Simulation summary

Compound  Symmetry  System  Functional  Result  observed
monoclinic Mo2S3  #11  -  DFT-r2SCAN  density 5.73 g/cm^3; decomposition energy ΔE_d (compound minus competing phases) 63 meV atom⁻¹; cohesive energy 4.84 eV/atom; density of states at the Fermi energy 0.33 per eV per atom  density 5.9 g/cm³
hexagonal Cr3N4  #187  -  DFT-r2SCAN  density 6.16 g/cm^3; decomposition energy ΔE_d (compound minus competing phases) 313 meV atom⁻¹; cohesive energy 4.66 eV/atom; density of states at the Fermi energy 0.11 per eV per atom  -
monoclinic RbKPdTeO5  #12  -  DFT-r2SCAN  density 4.27 g/cm^3; decomposition energy ΔE_d (compound minus competing phases) 0 meV atom⁻¹; cohesive energy 3.79 eV/atom  -
rock-salt BaO  -  -  DFT-r2SCAN  density 5.98 g/cm^3; decomposition energy ΔE_d (compound minus competing phases) -511 meV atom⁻¹; cohesive energy 5.20 eV/atom  density 5.992 g/cm³, cohesive energy 235 kcal/mol (atomization energy per formula unit)
triclinic BaAl2ZrO6  #2  -  DFT-r2SCAN  density 4.45 g/cm^3; decomposition energy ΔE_d (compound minus competing phases) 32 meV atom⁻¹; cohesive energy 6.62 eV/atom  -
Zn2SF2  P42/nmc  -  r2SCAN+rVV10  density 4.70 g/cm^3; decomposition energy ΔE_d (compound minus competing phases) 69 meV atom⁻¹; cohesive energy 3.54 eV/atom  -
orthorhombic AgHgVO4  #62  -  DFT-r2SCAN  density 7.03 g/cm^3; cohesive energy 4.18 eV/atom  -
K2PbSnBr2Cl4  P21/c  -  r2SCAN+rVV10  density 3.73 g/cm^3; decomposition energy ΔE_d (compound minus competing phases) 31 meV atom⁻¹; cohesive energy 3.26 eV/atom  -
monoclinic KCuTeO5  #11  -  r2SCAN+rVV10  density 4.29 g/cm^3; decomposition energy ΔE_d (compound minus competing phases) 4 meV atom⁻¹; cohesive energy 3.92 eV/atom  -
triclinic Y3CuO6  #2  -  r2SCAN+U+rVV10  density 5.55 g/cm^3; decomposition energy ΔE_d (compound minus competing phases) 31 meV atom⁻¹  -
monoclinic TiW3O5(PO4)4  #7  nonmagnetic calculation  r2SCAN+U  density 4.57 g/cm^3  -
rhombohedral Gd10Lu3Sc3O24  #148  -  DFT-r2SCAN  density 7.41 g/cm^3; decomposition energy ΔE_d (compound minus competing phases) 39 meV atom⁻¹; cohesive energy 7.08 eV/atom  -